PBEsol run on Al (Fm-3m) finished: near-Fermi-level density of states (DOS, window half-width ≈ 0.2 eV) = 0.384 states/eV per atom, average vF = 14.91 10⁵ m/s, GH = 35.39 GPa, E_Hill = 92.94 GPa, stiffness matrix element C11 = 122.6 GPa, stiffness matrix element C12 = 63.04 GPa [expt.: shear modulus 26 GPa (typical value), Young's modulus 72 GPa (pure, soft), C11 108 GPa (fcc), C12 61.3 GPa (fcc)]
PBEsol+SOC run on zinc-blende tungsten mononitride finished: near-Fermi-level density of states (DOS, window half-width ≈ 0.2 eV) = 0.932 states/eV per atom, average vF = 4.206 10⁵ m/s